Calculated properties

crystal & symmetry & case & method & remark & surface energy σ [J m-2] & experiment \\
\hline
TiNb3CN3 & R3m & (11-20) surface, 4.6 Å film & SevenNet-0 (machine-learned potential) & - & 1.97 & - \\
BeZnS$_{2}$(010) slab & Cm, monoclinic & 5.4 Å thick film & HSE & - & 0.55 & - \\
Hf$_{2}$Zn$_{2}$Ga(110) slab & Cmmm, orthorhombic & 12.0 Å thick film & HSE & doubtful: it includes the strain energy of another functional's geometry & 2.10 & - \\
Ni$_{3}$Cu(010) slab & C2/m, monoclinic & 4.9 Å thick film & HSE & doubtful: it includes the strain energy of another functional's geometry & 1.50 & - \\
CdHg$_{4}$ZnS$_{6}$(010) slab & Cm, monoclinic & 18.4 Å thick film & HSE & - & 0.21 & - \\
Rh$_{5}$Ni(110) slab & P4/mmm, tetragonal & 5.7 Å thick film & r²SCAN & - & 2.57 & - \\
Rb$_{3}$As$_{2}$(110) slab & C2/c, monoclinic & 6.3 Å thick film & GGA-PBEsol & - & 0.13 & - \\
MgO(11-20) slab & P6$_{3}$mc, hexagonal & 8.1 Å thick film & r²SCAN & - & 1.52 & MgO (Fm-3m): mean surface energy 1 J/m² (298 K, in vacuum) \\
Zr$_{3}$Rh$_{2}$PdAl$_{3}$(10-10) slab & P-62m, hexagonal & 18.5 Å thick film & HSE & doubtful: it includes the strain energy of another functional's geometry & 2.20 & - \\
InMnF$_{3}$(010) slab & Ama2, orthorhombic & 13.5 Å thick film & HISS & not the ground state; doubtful: it includes the strain energy of another functional's geometry & 0.16 & - \\
Hf$_{2}$CN(110) slab & P4/nmm, tetragonal & 9.1 Å thick film & mBEEF & doubtful: it includes the strain energy of another functional's geometry & 1.51 & - \\
Co$_{4}$Pt(110) slab & I4/m, tetragonal & 12.0 Å thick film & PET-OMat-S (machine-learned potential) & - & 2.51 & - \\
Sn2GeSe3 & P3m1 & (11-20) surface, 4.1 Å film & HISS & doubtful: it includes the strain energy of another functional's geometry & 0.11 & - \\
PdAl4Si & R-3m & (11-20) surface, 6.3 Å film & GGA-PBEsol & - & 1.16 & - \\
CaMgCu(010) slab & P2$_{1}$/c, monoclinic & 8.5 Å thick film & HSE & doubtful: it includes the strain energy of another functional's geometry & 0.72 & - \\
SrPb$_{2}$F$_{6}$(001) slab & Immm, orthorhombic & 12.4 Å thick film & SevenNet-l3i5+D3(BJ) (machine-learned potential) & - & 0.46 & - \\